## BiScO₄ in P4̄2₁m
HSE06 hybrid DFT results
calculated band gap: 1.84 eV

## AgCuZnSiTe₄ in I4̄
r²SCAN with spin-orbit coupling results
linear-in-k spin-splitting parameter of the conduction band edge from r²SCAN: 0.12 eV Å
Rashba contribution to the spin texture at the conduction band edge (r2SCAN): 0.00 %
proportion of conduction band edge spin polarization along one axis, r2SCAN meta-GGA: 50 %
overall single-axis fraction of the CBM spin texture (r2SCAN): 50 %
valley splitting energy at the top of the valence band with the r2SCAN meta-GGA: 0.000 meV

## Ti2WRh9 in R3m
r2SCAN meta-GGA results
calculated density: 11.93 g/cc
energy relative to the most stable decomposition products: 7 meV atom⁻¹
atomisation energy per atom: 6.07 eV/atom
total DOS at the Fermi energy: 0.63 per eV per atom

## Ti4N5 in I4/m, dilute Cu solute
r2SCAN meta-GGA results
Cu solution energy E_sol: 1.84 eV
heat of solution of copper at its solubility limit: 1.84 eV
ΔV per Cu atom: 4.0 Å^3
solution enthalpy difference (at saturation minus from the element): 0.00 eV

## TiPt₅Ga in P4/mmm
r2SCAN meta-GGA results
ΔEf: -0.80 eV/atom

## KNaPrNbO₅ in P4/nmm
r2SCAN meta-GGA results
bulk modulus B: 82 GPa

## alpha-TiNBr in Pmmn
r²SCAN+D4 results
ΔEf: -1.65 eV/atom

## NiAl₅ in I4/mcm
r2SCAN meta-GGA results
degree of current spin polarization (negative when minority-spin dominated): 0.00 %
ħω_p (minimum over directions): 3.88 eV
largest plasma energy ħω_p along any direction: 5.47 eV
electron mean free path–resistivity product λρ_0: 18.6 10⁻¹⁶ Ω m²
best-axis ρλ product: 13.0 10⁻¹⁶ Ω m²
worst-axis ρλ product: 23.8 10⁻¹⁶ Ω m²

## Hg₈Se₇S(1 0 0) surface in F4̄3m
r2SCAN meta-GGA results
specific surface energy: 0.15 J/m2

## LiMnSiO₄(1 1 0) surface in Cmcm
r2SCAN meta-GGA results
r2SCAN molecular adsorption energy of CH₄: -0.13 eV

## ScSbS₃ in Pnma
r2SCAN meta-GGA results
r2SCAN electronic dielectric constant: 8.08

## rhombohedral Bi₂Te₃
rev-vdW-DF2 results
magnetization M: 0.00 μ_B/atom

## Na₅GaGe₂ in P2₁/m
HSE06 hybrid DFT results
calculated band gap: 0.39 eV

## SnB2O3F2 in P31m
r2SCAN meta-GGA results
cell volume per atom: 10.5 Å³/atom

## LaGaBiSb in C2221, (131) surface
r2SCAN meta-GGA results
remark: on the La side of (131), next to Ga, La and Sb
r²SCAN barrier height ΔE‡ for dissociating adsorbed H₂: 0.46 eV
r2SCAN activation energy for H₂ dissociation from the gas phase: 0.297 eV
EFS(H₂ dissociation, adjacent fragments, r²SCAN): -0.07 eV
r2SCAN TS energy for H₂ dissociation relative to the gas-phase molecule and clean surface: 0.30 eV

## ZrSnO₃ in Amm2
HSE06 hybrid DFT results
calculated band gap: 2.88 eV